With SevenNet-0 (machine-learned potential), we obtain for Cd2ScBiO6 (R3) an elastic constant C44 of 55.15 GPa, a Poisson's ratio (Hill) of 0.325, a polycrystalline longitudinal sound velocity of 5.345 km s⁻¹, a shear sound speed (polycrystalline) of 2.722 km s⁻¹ and a Debye temperature ΘD from the average sound velocity of 381.4 K. Calculations on Mo2CrN (P6_3/mmc) with SevenNet-0 (machine-learned potential) yield an elastic constant C44 of 4.66 GPa and a Poisson's ratio (Hill) of 0.451. With MACE-MPA-0 (machine-learned potential), we obtain for ScAl2B6 (P6/mmm) an elastic constant C44 of 72.53 GPa, a Poisson's ratio (Hill) of 0.272, a polycrystalline longitudinal sound velocity of 10.18 km s⁻¹, a shear sound speed (polycrystalline) of 5.695 km s⁻¹ and a Debye temperature ΘD from the average sound velocity of 915.2 K. Calculations on ZnY2Cu2 (P4/mbm) with PET-OMat-S (machine-learned potential) yield an elastic constant C44 of 26.16 GPa and a Poisson's ratio (Hill) of 0.368. Calculations on Be3HgSe4 (P-43m) with PBEsol yield an elastic constant C44 of 41.17 GPa, a Poisson's ratio (Hill) of 0.296, a polycrystalline longitudinal sound velocity of 4.489 km s⁻¹, a shear sound speed (polycrystalline) of 2.418 km s⁻¹ and a Debye temperature ΘD from the average sound velocity of 298.2 K. With PBEsol, we obtain for BaAu4Bi4 (I4/m) an elastic constant C44 of 6.12 GPa, a Poisson's ratio (Hill) of 0.421, a polycrystalline longitudinal sound velocity of 2.235 km s⁻¹, a shear sound speed (polycrystalline) of 0.824 km s⁻¹ and a Debye temperature ΘD from the average sound velocity of 92.60 K. Calculations on YHfGe (P4/nmm) with MACE-MPA-0 (machine-learned potential) yield an elastic constant C44 of 45.28 GPa, a Poisson's ratio (Hill) of 0.247, a polycrystalline longitudinal sound velocity of 4.210 km s⁻¹, a shear sound speed (polycrystalline) of 2.440 km s⁻¹ and a Debye temperature ΘD from the average sound velocity of 284.2 K. With SevenNet-0 (machine-learned potential), we obtain for Cd4ScAlO7 (P6_3/mmc) an elastic constant C44 of 18.09 GPa, a Poisson's ratio (Hill) of 0.400, a polycrystalline longitudinal sound velocity of 5.177 km s⁻¹, a shear sound speed (polycrystalline) of 2.112 km s⁻¹ and a Debye temperature ΘD from the average sound velocity of 292.7 K. Calculations on MnNi6 (R-3m) with MACE-MPA-0 (machine-learned potential) yield an elastic constant C44 of 73.61 GPa, a Poisson's ratio (Hill) of 0.302, a polycrystalline longitudinal sound velocity of 5.789 km s⁻¹, a shear sound speed (polycrystalline) of 3.083 km s⁻¹ and a Debye temperature ΘD from the average sound velocity of 460.4 K. Calculations on BaAu3Cu2 (P6/mmm) with MACE-MPA-0 (machine-learned potential) yield an elastic constant C44 of 33.13 GPa, a Poisson's ratio (Hill) of 0.348, a polycrystalline longitudinal sound velocity of 2.966 km s⁻¹, a shear sound speed (polycrystalline) of 1.432 km s⁻¹ and a Debye temperature ΘD from the average sound velocity of 174.5 K. Calculations on Pd3Al (Pm-3m) with r2SCAN yield an elastic constant C44 of 90.22 GPa, a Poisson's ratio (Hill) of 0.358, a polycrystalline longitudinal sound velocity of 5.133 km s⁻¹, a shear sound speed (polycrystalline) of 2.413 km s⁻¹ and a Debye temperature ΘD from the average sound velocity of 331.2 K. With HSE06, we obtain for Li4RhO4 (I4/m) an elastic constant C44 of 29.81 GPa, a max. atomic spin moment ms of 1.659 μB, a Poisson's ratio (Hill) of 0.302, a polycrystalline longitudinal sound velocity of 5.684 km s⁻¹, a shear sound speed (polycrystalline) of 3.029 km s⁻¹ and a Debye temperature ΘD from the average sound velocity of 461.6 K.